According to PBEsol, Ag5In4Sn (Cm) (+2% (010) biaxial strain) (remark: doubtful) has an E_strain of 3.893 meV/atom.
At the PET-MAD-S 1.6 (machine-learned potential) level, Zr2AlN MAX phase (+1% (0001) biaxial strain) shows an E_strain of 2.938 meV/atom and a mean in-plane stress σ∥ (positive = tensile) of 2.788 GPa.
At the EAM (force field) level, h-TiAl2 (+2% uniaxial strain parallel to [010]) shows an E_strain of 2.256 meV/atom and a σ (uniaxial, tension positive) of 2.181 GPa.
According to r2SCAN+rVV10, graphite (C) (P6_3/mmc) (-1% (0001) biaxial strain) has an E_strain of 7.810 meV/atom and a mean in-plane stress σ∥ (positive = tensile) of -13.66 GPa.
At the GFN1-xTB (tight binding) level, B8N7P (Cm) (+0.8% uniaxial strain along [100]) shows an E_strain of 0.999 meV/atom and a σ (uniaxial, tension positive) of 5.978 GPa.
At the PBE+D3(BJ) level, Nb2WMoS8 (Cm) (-1.2% (100) biaxial strain) shows an E_strain of 4.607 meV/atom and a mean in-plane stress σ∥ (positive = tensile) of -3.223 GPa.
At the PET-OMAD-S (machine-learned potential) level, Nb3Mo3PtAl (R3) (uniaxial [0001] strain of +2%, laterally clamped) shows an E_strain of 5.829 meV/atom and a σ (uniaxial, tension positive) of 5.752 GPa.
According to PET-OMat-S (machine-learned potential), SnSiGe2 (C2/m) ((001) in-plane biaxial strain of +2%, no out-of-plane cell relaxation) has an E_strain of 8.141 meV/atom and a mean in-plane stress σ∥ (positive = tensile) of 2.410 GPa.
At the PET-OMat-S (machine-learned potential) level, TaCrP8 (C2) (+1% (001) biaxial strain) shows an E_strain of 3.141 meV/atom and a mean in-plane stress σ∥ (positive = tensile) of 3.054 GPa.
At the CHGNet 0.3.0 (machine-learned potential) level, orthorhombic WSnO4 (+2.4% (010) biaxial strain) shows an E_strain of 6.734 meV/atom and a mean in-plane stress σ∥ (positive = tensile) of 2.612 GPa.
According to PBE+D3, InGaN2 (P3m1) (-1% uniaxial strain parallel to [11-20]) has an E_strain of 0.821 meV/atom and a σ (uniaxial, tension positive) of -1.815 GPa.
According to PW91, MgCuSe2 (P3m1) (sheared by +4.5% between the [11-20] and [0001] axes) (remark: doubtful: it includes the strain energy of another functional's geometry) has an E_strain of 1.116 meV/atom.
At the LDA level, K2SiF6 (Fm-3m) (+0.5% (111) biaxial strain) shows an E_strain of -0.051 meV/atom and a mean in-plane stress σ∥ (positive = tensile) of 0.270 GPa.
According to SevenNet-0 (machine-learned potential), Co3Fe (C2/m) (+1.2% (001) biaxial strain) has an E_strain of 1.475 meV/atom and a mean in-plane stress σ∥ (positive = tensile) of 1.720 GPa.
According to MACE-MPA-0 (machine-learned potential), a two-dimensional structure of Pd5AlI2 (in-plane uniaxial ε = -0.75%, ⊥ shortest lattice translation) has an E_strain of 0.257 meV/atom and a uniaxial membrane stress (negative in compression) of -0.518 N/m.
According to MACE-MPA-0 (machine-learned potential), SnGeSi4N8 (Pm) (-0.5% (001) biaxial strain) has an E_strain of 0.611 meV/atom and a mean in-plane stress σ∥ (positive = tensile) of -1.632 GPa.
According to PBEsol, GeSiN2O (P2_1) (+2.25% (100) biaxial strain) (remark: doubtful: it includes the strain energy of another functional's geometry) has an E_strain of 11.73 meV/atom.
According to MACE-MPA-0 (machine-learned potential), VO2 (I4/mmm) (+1% biaxial strain in the (100) plane, other dimensions held) has an E_strain of 2.384 meV/atom and a mean in-plane stress σ∥ (positive = tensile) of 1.553 GPa.
According to PBE+D3(BJ), TaNbSSe3 (P3m1) (-1.5% (0001) biaxial strain) has an E_strain of 6.134 meV/atom and a mean in-plane stress σ∥ (positive = tensile) of -3.075 GPa.
At the r²SCAN level, SiO2 (P6222) (+1% uniaxial strain along [1-100]) shows an E_strain of 0.496 meV/atom and a σ (uniaxial, tension positive) of 1.339 GPa.
According to MEAM (force field), MnCoNi2 (Pmmm) (-3% uniaxial strain parallel to [100]) has an E_strain of 7.451 meV/atom and a σ (uniaxial, tension positive) of -7.362 GPa.
According to MACE-MPA-0 (machine-learned potential), B20 MnSi (-1.6% uniaxial strain parallel to [111]) has an E_strain of 2.733 meV/atom and a σ (uniaxial, tension positive) of -4.648 GPa.
At the SevenNet-l3i5 (machine-learned potential) level, CoSbO4 (I-4m2) (-0.8% (100) biaxial strain) shows an E_strain of 0.992 meV/atom and a mean in-plane stress σ∥ (positive = tensile) of -1.599 GPa.
According to PBEsol, antifluorite Be2C (+0.8% (110) biaxial strain) has an E_strain of 1.425 meV/atom and a mean in-plane stress σ∥ (positive = tensile) of 4.255 GPa.
According to rigid-ion Morse (force field), A-type Sc2O3 (+1.2% uniaxial strain parallel to [11-20]) (remark: doubtful: it relaxed to a cell whose proportions differ from the given one's by over 8%) has an E_strain of -7.303 meV/atom and a σ (uniaxial, tension positive) of -8.414 GPa.
According to PET-MAD-S 1.6 (machine-learned potential), ScTi3C4 (Cmmm) (-3% (010) biaxial strain) has an E_strain of 33.92 meV/atom and a mean in-plane stress σ∥ (positive = tensile) of -18.23 GPa.
According to MACE-MPA-0 (machine-learned potential), VMoN2 (P6_3/mmc) (+0.8% (0001) biaxial strain) has an E_strain of 2.472 meV/atom and a mean in-plane stress σ∥ (positive = tensile) of 5.147 GPa.
According to PET-OMAD-S (machine-learned potential), anti-K2NiF4-type Sr4P2O ((001) in-plane biaxial strain of +4.5%, no out-of-plane cell relaxation) has an E_strain of 38.42 meV/atom and a mean in-plane stress σ∥ (positive = tensile) of 4.756 GPa.
According to PBE, IrIn6Si2O8 (Fm-3m) (-3.6% (001) biaxial strain) has an E_strain of 15.21 meV/atom and a mean in-plane stress σ∥ (positive = tensile) of -4.338 GPa.
According to r²SCAN, Ga5AlN6 (P3m1) ((10-10) in-plane biaxial strain of -3.6%, no out-of-plane cell relaxation) has an E_strain of 47.06 meV/atom and a mean in-plane stress σ∥ (positive = tensile) of -20.07 GPa.
According to EAM (force field), Fe3Co5 (Pmm2) (+1.5% uniaxial strain parallel to [001]) has an E_strain of 1.203 meV/atom and a σ (uniaxial, tension positive) of 2.424 GPa.
According to PET-OMat-S (machine-learned potential), 8H-SiC (P6_3mc) (-1.5% (10-10) biaxial strain) has an E_strain of 8.174 meV/atom and a mean in-plane stress σ∥ (positive = tensile) of -8.477 GPa.